Simulation summary

tetragonal LiNaSeO4(100) in I-4 (film 10.5 angstroms in thickness) was studied in DFT (r2SCAN), where its surface energy per unit area equals 0.4 J/m².
The (10-10) facet of trigonal NiAuIn2 intermetallic in P-3m1 (film 10.8 angstroms in thickness) was studied in hybrid DFT (HSE06) (remark: doubtful: it includes the strain energy of another functional's geometry), where its surface energy per unit area equals 0.8 J/m².
Within DFT-PBEsol, the (110) facet of cubic MnAl intermetallic in Pm-3m (film 18.5 angstroms in thickness) is found to have a surface energy per unit area of 2.0 J/m².
The (100) facet of tetragonal Cu3Sn intermetallic in I4/mmm (film 3.8 angstroms in thickness) was studied in DFT (r2SCAN), where its surface energy per unit area equals 1.1 J/m².
The (001) facet of monoclinic beryllium phosphide (BeP2) in P2_1/c (film 6.9 angstroms in thickness) was studied in PBEsol+D3(BJ) (remark: doubtful: it includes the strain energy of another functional's geometry), where its surface energy per unit area equals 1.4 J/m².
Within hybrid DFT (HSE06), the (11-20) facet of rhombohedral VPd2Au intermetallic in R3m (film 6.9 angstroms in thickness) (remark: doubtful: it includes the strain energy of another functional's geometry) is found to have a surface energy per unit area of 1.4 J/m².
Within PET-OMat-S (machine-learned potential), the (10-11) facet of hexagonal hafnium sulfide (Hf2S) in P6_3/mmc (film 11.2 angstroms in thickness) is found to have a surface energy per unit area of 1.6 J/m².
The (110) surface of ZrTiPd2 in P4/mmm (8.7 Å film) was studied in DFT-PBEsol, where its surface energy per unit area equals 1.7 J/m².
The (001) facet of monoclinic PdNi2Sn4 intermetallic in C2/m (film 10.1 angstroms in thickness) was studied in BEEF-vdW (remark: doubtful: it includes the strain energy of another functional's geometry), where its surface energy per unit area equals 0.9 J/m².
Within DFT-PBEsol, the (11-20) facet of rhombohedral cadmium mercury zinc selenide (Cd2HgZn2Se5) in R3m (film 6.3 angstroms in thickness) is found to have a surface energy per unit area of 0.3 J/m².
Within DFT-PBEsol, orthorhombic BaH2TeO2F4(100) in Pmn2_1 (film 4.1 angstroms in thickness) is found to have a surface energy per unit area of 0.2 J/m².
The (001) facet of cubic potassium tungsten sulfide (K3WS4) in I-43m (film 15.2 angstroms in thickness) was studied in hybrid DFT (HSE06) (remark: doubtful: it includes the strain energy of another functional's geometry), where its surface energy per unit area equals 0.2 J/m².
Within r2SCAN+rVV10, the (110) facet of monoclinic ruthenium iron phosphide (RuFeP4) in P2/m (film 12.2 angstroms in thickness) is found to have a surface energy per unit area of 1.9 J/m².
The (11-20) facet of rhombohedral thallium tantalum fluoride (TlTaF6) in R-3m (film 11.6 angstroms in thickness) was studied in SevenNet-0 (machine-learned potential), where its surface energy per unit area equals 0.1 J/m².
Within hybrid DFT (HSE06), the (10-10) facet of rhombohedral barium rhodium antimonide (BaRh2Sb) in R-3m (film 6.5 angstroms in thickness) (remark: doubtful: it includes the strain energy of another functional's geometry) is found to have a surface energy per unit area of 1.2 J/m².
Within DFT-PBEsol, the (100) surface of GaO in Immm (9.8 Å film) is found to have a surface energy per unit area of 1.1 J/m².